{"compound": "CaCl2", "space_group": "P42/mnm", "system": "(101) surface, 3.5 Å film", "method": "HSEsol", "EA [eV]": 1.86}
{"compound": "Ca2AgCu4As3", "space_group": "P-4m2", "system": "neutral Cu-on-As antisite (4-fold site), 30-atom cell, from the pure elements", "method": "r²SCAN", "formation energy [eV]": 1.37}
{"compound": "SrAlSiH", "system": "thin (11-20)-oriented layer, thickness of about 8 Å, with substitution of the outermost H by Cl", "method": "HSE06", "theoretical E_gap [eV]": 1.15}
{"compound": "La6As2SeS3", "space_group": "C2/m", "method": "r²SCAN", "lattice parameter a [Å]": 18.56, "lattice parameter b [Å]": 4.268, "c-axis lattice parameter [Å]": 8.525}
{"compound": "monoclinic Mn3Zn2Ga2", "space_group": "C2/m", "method": "PBEsol+DMFT", "largest lasting magnetic moment of any d shell in the paramagnetic regime [Bohr magnetons]": 2.720, "instantaneous d-shell moment (maximum over sites) [Bohr magnetons]": 3.075}
{"compound": "monoclinic Sc5Cu2", "space_group": "C2/c", "method": "r²SCAN", "lattice parameter a [Å]": 8.914, "lattice parameter b [Å]": 14.35, "c-axis lattice parameter [Å]": 6.239}
{"compound": "orthorhombic PdNi2P", "space_group": "Cmcm", "method": "PBEsol+DMFT", "largest lasting magnetic moment of any d shell in the paramagnetic regime [Bohr magnetons]": 0.050, "instantaneous d-shell moment (maximum over sites) [Bohr magnetons]": 0.988, "ratio of the quasiparticle effective mass to the band mass": 1.271}
{"compound": "tetragonal TiMo2Al2", "space_group": "P4/mbm", "method": "HSE06", "theoretical E_gap [eV]": 0.00}
{"compound": "Mn12SiGe3", "space_group": "Pm-3m", "method": "HSE06", "average DOS within approximately ±0.4 eV of the Fermi level [states/eV per atom]": 0.530, "DOS spin polarization near EF [%]": -66.84, "highest spin moment of any atom [Bohr magnetons]": 4.364}
{"compound": "rhombohedral Ti2InS", "space_group": "R-3m", "method": "HISS", "average DOS within approximately ±0.4 eV of the Fermi level [states/eV per atom]": 0.569}
{"compound": "LiAg5I6", "space_group": "P31m", "method": "PBEsol", "electron band mass [m_e]": 0.19}
{"compound": "Nb2MoSe2Te4", "space_group": "P3m1", "method": "LDA", "remark": "doubtful: it includes the strain energy of another functional's geometry", "ΔHf [eV per atom]": -0.41}